Task: estimate the r2SCAN meta-GGA result for the (10-10) face of La-Pd compound LaPd₅ (space group P6/mmm) (terminated by half a plane of LaPd, with Pd beneath).
Answer: workfunction 3.36 eV

Task: estimate the r2SCAN meta-GGA result for the (100) surface of fcc Fe (space group Fm-3m) (ending in Fe over Fe).
Answer: mean in-plane tensile surface stress 2.3 N/m

Q: What does r2SCAN+rVV10 give for PbMgGe2Cl8 (space group P-1)?
A: The heat of formation is -1.34 eV per atom.

Q: What does r2SCAN+rVV10 with HSE06 band edges give for the Se vacancy (V_Se) in silver indium aluminum selenide (Ag₃InAl₂Se₆) (space group I-4) (8g (0.23, 0.26, 0.12), in the defect's most favourable growth limit)?
A: The defect formation energy at the valence band maximum (q = +2) is 1.07 eV, the defect formation energy at the valence band maximum (q = 0) is 1.78 eV, the defect formation energy at the valence band maximum (q = -1) is 3.44 eV and the defect formation energy at the valence band maximum (q = -2) is 5.65 eV.